| Formula | Space group | Case | Theory | Remark | Result |
|---|---|---|---|---|---|
| AgAuBa₂O₄ | C2/m, no. 12 | - | r²SCAN+D4 | - | ΔEf -1.6 eV/atom |
| Ge₂NbRh₃ | P4/mmm, no. 123 | - | WC | doubtful: it includes the strain energy of another functional's geometry | ΔEf -0.4 eV/atom |
| CdPb₂S₃ | Immm, no. 71 | -0.8% (001) biaxial strain | HSE | - | calculated band gap Eg 1.1 eV |
| BaCoNiAs2 | I-4m2 | - | r²SCAN | - | density 6.747 g/cc; mean nearest-neighbour (NN) spacing 2.554 angstrom; unit-cell edge length a 3.998 angstrom; lattice parameter c 12.47 angstrom; As-site bond length averaged over the 4 nearest neighbours 2.342 angstrom |
| AuCaSi | Pmma, no. 51 | - | PET-OMAD-S (machine-learned potential) | without LO-TO splitting | ω_max(Γ) 441 cm-1 |
| V2CuCS2 | P3m1 | - | DFT-LDA | doubtful: it includes the strain energy of another functional's geometry | ΔEf -0.7 eV/atom |
| BaBiO₆SrTa | R3, no. 146 | - | GGA-PBEsol | - | polycrystalline transverse sound velocity 2.492 km/s; ΘD (elastic) 336.0 K |
| scandium orthotantalate | I4₁/a, no. 88 | - | GGA-PBEsol | without LO-TO splitting | ω_max(Γ) 790 cm-1 |
| CaH₆IrNa | F4̄3m, no. 216 | - | MACE-MPA-0 (machine-learned potential) | - | volume per atom 11 Å³/atom |
| Ca2PtSe | P4/mmm | - | PET-MAD-S 1.6 (machine-learned potential) | - | bulk modulus B 49 GPa |
| Ca2AgCd | Fm-3m | - | DFT-LDA | - | lowest Γ-point phonon frequency excluding acoustic modes (imaginary reported as negative) 80.08 cm-1 |
| Mg2CdZn3Te6 | P3m1 | - | r²SCAN | - | ΔEf -0.7 eV/atom |
| AuHf₂Ru | Fm3̄m, no. 225 | in the unit cell of Hf₂RuCu | HSE | - | density of states within about 0.2 eV of the Fermi energy 0.575 states/eV per atom; average vF 5.397 10⁵ m/s |
| Ta3NbMo2 | P4/mmm | - | HSE | - | ΔEf -0.1 eV/atom |
| Na₆OTe₂ | P3̄m1, no. 164 | - | evGW0@r²SCAN | - | calculated lowest direct bandgap 3.019 eV |
| AuLiTlY | F4̄3m, no. 216 | - | GGA-PBEsol | - | vL (polycrystal) 3.546 km/s; polycrystalline transverse sound velocity 1.928 km/s; ΘD (elastic) 237.0 K |